Calculated properties

LAK on r2SCAN geometries gives an In atom (neighbours O at 2.13, 2.16, 2.17, 2.17 and 2.26 Å; nearest metal Zn at 2.91 Å; 2.03 Å from the defect) at an O vacancy (charge +1; the missing O was bonded to 1 In and 2 Ga; nearest metals Ga at 1.8 Å, In at 2.0 Å, Ga at 2.2 Å, Zn at 3.4 Å and In at 3.6 Å) in amorphous oxide with a metal composition of In:Ga:Zn = 2:1:1 (remark: a learned potential made the glass; this form is never the stable one in HSE06) a s-projected atomic spin population (PAW sphere) of 0.025 electrons, a p-projected spin density integrated over the atomic PAW sphere of 0.028 electrons and a spin-up minus spin-down d occupation in the atom's PAW sphere of 0.011 electrons. RPBE gives a regular Al-O bond near the interface of amorphous Al2O3 on β-Ga2O3(-201) (1.7 Å into the amorphous Al2O3 from interface 1, total charge 0, reaction: among the atoms of Al-O + H2, a step that breaks Al-O and forms Al-H) (remark: one path at one site in one model; an end point may not be fully relaxed; not checked against measurements) a relative energy of the final state (zero: separated neutral site and H₂ gas molecule) of 2.80 eV. detailed balance with unit sticking on r2SCAN+rVV10//rev-vdW-DF2 predicts that cyclo[CH₂CH₂CH₂CHCH](ads) on Ti₅Si₃(0001), Si/Ti-terminated (remark: the same calculation in rev-vdW-DF2 missed its lab check on binding energies; run without spin, with rev-vdW-DF2's change with spin added; the program warned about an electronic state) has a log10 k_des(200 °C) in s⁻¹ of -4.8, a log10 k_des(300 °C) in s⁻¹ of -0.9 and a log10 k_des(400 °C) in s⁻¹ of 1.9. RPBE//r2SCAN+rVV10 predicts that the etch step *CuF + *F → CuF2(g) (the Cu is an adatom, and takes F from the terrace) on Cu(100) with 8.9 F per nm² on its terrace (1.01 nm² cell) (remark: not checked against measurements; the saddle may be that of another motion) has an activation barrier of -0.03 eV and a reverse reaction barrier with the products still adsorbed of 0.77 eV.